We ran PBEsol on CaBeAsH (space group P3m1, #156) (remark: without LO-TO splitting) and found that its highest phonon wavenumber at q = 0 (without LO–TO splitting) is 1425 1/cm. When Ge3Si3N8 (space group R3) is calculated with evGW0@r2SCAN, the calculated smallest direct gap is 5.257 eV. When UAu2Si2 (space group I4/mmm, #139) is calculated with PBEsol, the volume is 18 A^3/atom. We ran BEEF-vdW on TaWV2C4 (space group C2/m) (remark: doubtful: the average over energy may be far from the value at the Fermi level itself, and can even change the other way) and found that its near-Fermi-level density of states (DOS, window half-width ≈ 0.2 eV) is 0.458 states/eV per atom. We ran r2SCAN on ZrRhAl5 (space group P4/mmm, #123) ((100) in-plane biaxial strain of -2.4%) and found that its lattice parameter c is 6.592 Å, its calculated density is 4.817 g/cm3, its mean nearest-neighbor separation is 2.568 Å, its minimum first-shell distance around Al is 2.445 Å, its maximum first-shell Al–neighbour separation r_max is 2.934 Å and its lattice strain perpendicular to the (100) planes is 1.183 %. We ran r2SCAN on Mo6InSi (space group P4/mmm, #123) and found that its calculated density is 9.525 g/cm3, its mean nearest-neighbor separation is 2.696 Å, its lattice parameter a is 4.347 Å, its lattice parameter c is 6.630 Å and its ⟨dNN⟩ (In site, 12-fold coordination) is 2.900 Å. When Rb2TiBrCl5 (space group I4mm, #107) (ε_[110] = +2.25%, uniaxial) is calculated with r2SCAN, the calculated Eg is 2.1 eV. When AgAu3Sn (space group C2/c) is calculated with PBEsol, the minimum optical phonon frequency ω_min at the Γ point (imaginary modes negative) is 41.92 1/cm. We ran r2SCAN on ordered HgS0.2Te0.8 (space group Imm2, #44) ((010) in-plane biaxial strain of +1%) and found that its volume is 34 A^3/atom. We ran r2SCAN+D3(BJ) on NbV2Sn (space group Ama2, #40) and found that its volume is 16 A^3/atom. We ran r2SCAN+D3(BJ) on Te2O3F2 (space group P-1, #2) (ε_[100] = +1.2%, uniaxial) and found that its median optical transition energy E_med is 7.402 eV, its strain energy Es is 0.072 meV atom⁻¹ and its stress along the uniaxial loading direction (positive for tension) is 0.398 GPa. We ran r2SCAN on Fe3O4 (space group Cmcm) (at 5 GPa) (remark: not the ground state) and found that its lattice parameter a is 2.850 Å, its b is 9.614 Å, its lattice parameter c is 9.764 Å, its calculated density is 5.747 g/cm3, its mean nearest-neighbor separation is 2.013 Å and its minimum first-shell distance around Fe is 1.972 Å. When Fe3O4 (Fd-3m) at ambient pressure is measured, the density is 5.175 g/cm³ (298 K).